Simulation summary

When Mo at the coincidence interface of Cu(111) with β-Si3N4(0001) (one solute atom per 0.50 nm², matched at 9:1 surface cells, rotated by 0°, Si3N4 strained by -0.3% and -0.3%) is calculated with DFT (r2SCAN) (remark: not checked against measurements; an idealized interface, with no sites tried inside the Si3N4; the conductor would break within itself first; the fracture surfaces are metastable; includes a transfer of charge that parted faces wouldn't have), the E_seg,FS (solute, bulk Cu substitutional site to Si3N4 fracture surface, negative if bound) is -1.16 eV.

When an O atom (bonded to 2 In and 2 Zn; 2.77 Å from the defect) at an O vacancy holding two H (charge 0; as two H on metals; the missing O was bonded to 4 In; nearest metals In at 1.9 Å, In at 2.2 Å, In at 2.4 Å, In at 2.4 Å and Ga at 3.4 Å) in amorphous oxide with a metal composition of In:Ga:Zn = 3:1:2 is calculated with HSE06 on r²SCAN geometries (remark: such values missed their lab check; a learned potential made the glass), the ¹⁷O quadrupolar coupling constant C_Q is -1.92 MHz.

We ran PBE0-D3(BJ)/SMD//B3LYP-D4 on H3PO4-assisted hydrolysis of the Si–O bond in the SiO2 cluster model Si(OSiH3)(OH)F-OSiH3 in aqueous solution (3 further explicit waters, etchant at 1 mol/L, associative path) (remark: this method missed its lab check) and found that its G_rel of the reactant complex (RC) at 25 °C, with the infinitely separated reactants set to zero is 15.5 kJ mol⁻¹, its relative Gibbs energy of TS1 (Si-O formation, 25 °C, separated reactants taken as zero) is 64.9 kJ mol⁻¹, its Gibbs free energy of the first intermediate (adduct) relative to the separated reactants at 25 °C is 41.2 kJ mol⁻¹, its TS2 free energy referenced to the free reactants (H-transfer step, T = 25 °C) is 52.3 kJ mol⁻¹, its ΔG(IM2) relative to isolated reactants (adduct, T = 25 °C) is 48.6 kJ mol⁻¹ and its free energy of adduct intermediate IM3 with respect to the isolated reactants at 25 °C is 56.2 kJ mol⁻¹.

When a Zn atom (with a share of the trapped electrons; neighbours O at 1.97 and 2.07 Å; H at 1.93 Å; nearest metal In at 2.64 Å; 1.93 Å from the defect) at an O vacancy holding one H (charge -1; as H on metal; the missing O was bonded to 1 Ga and 2 Zn; nearest metals Ga at 1.8 Å, Zn at 2.1 Å, Zn at 2.6 Å, In at 2.9 Å and Ga at 3.1 Å) in low-density a-InGaZnO4 (ρ = 5.53 g/cm³) is calculated with DFT (r2SCAN) (remark: such values missed their lab check; a learned potential made the glass; the structure isn't a minimum in HSE06; it may ionize in a larger cell; metals trap two of the electrons, and in HSE06 such forms are almost never as stable as charge +1; includes a lasting rearrangement of the glass), the QCC C_Q for Zn-67 is 27.2 MHz and the asymmetry parameter η of the electric field gradient tensor is 0.47.